Within HSE06 ΔSCF on r2SCAN+rVV10 geometries, a surface Hf atom (bonded to 6 O; 0.9 Å below the adsorbate-free surface's top heavy atom) beside reacted SiMe3(NHSiMe3) (split into C3H10NSi (on Hf) and C3H9Si (on O)) on bare (001) surface of monoclinic HfO₂ (coverage = 0.95/nm2) (remark: its lab check passed, but had no case like this; the surface is metastable, as it has a lower form; its calibration, in a metal, may not carry over; other products may be lower; less sure for a transition metal in a compound) is found to have a core-level Hf 4f7/2 binding energy (from the vacuum level of the adsorbate-free surface, calibrated to one measured line) of 21.95 eV.